First-principles data

compound & space group & case & functional & remark & electron effective mass [m0] \\
\hline
NaZn2AlSe4 & I-42m & - & SG4 & - & 0.15 \\
CsRbBa2P2 & P-4m2 & - & PBEsol & - & 0.27 \\
CdCN2 & R-3m & ε_biax = -2.4% in the (0001) plane & HSE06 & - & 0.66 \\
Cd3Pb3S2Se4 & P3m1 & - & HSE06 & doubtful & 0.85 \\
GaAl4P2As3 & R3m & - & AK13 & doubtful & 0.22 \\
C34H44 & P-1 & at 1.5 GPa & rVV10 & doubtful: the cell isn't fully relaxed & 3.24 \\
Al2CS & P-4m2 & - & rVV10 & - & 0.28 \\
GaSnO3 & P-31m & same cell size and shape as AlSnO3 & PBEsol & - & 0.27 \\
Rb2TaNbO6 & Imm2 & - & TASK & - & 0.61 \\
In6AlGaP8 & Amm2 & - & PBEsol & - & 0.08 \\
In2Al3N5 & C2/m & ε_biax = +2% in the (001) plane & GLLB-SC & - & 0.23 \\
C6H4ClNO2 & P-1 & P = 3 GPa & rVV10 & - & 1.17 \\
HfZrN2O & I4mm & - & LDA+U & doubtful & 0.31 \\
SnSSe & I212121 & - & PBEsol & - & 0.22 \\
Cs3AuGe4 & Pmmn & +2.4% biaxial strain in the (001) plane, other dimensions held & r2SCAN & - & 0.68 \\
Sb4TeSe3Br4 & P3m1 & - & r²SCAN+D4 & - & 0.32 \\
Te2Se & P63mc & - & r²SCAN+D3(BJ) & - & 0.12 \\
Mn2SeTe & Cm & - & MGGAC & - & 0.84 \\
C7H6N4O & P-1 & - & HSE06+D3(BJ) & doubtful & 4.34 \\
PbTi2SnO6 & Amm2 & - & HSE06 & doubtful & 1.27 \\
HP1-SiS2 & - & - & r²SCAN+D3(BJ) & - & 0.56 \\
C7H3F2P & P21/m & - & rVV10 & - & 2.48 \\
Bi2CN2O2 & P-3m1 & - & r2SCAN & - & 0.67 \\
NaAlSe2 & I-42d & - & PBEsol & - & 0.21 \\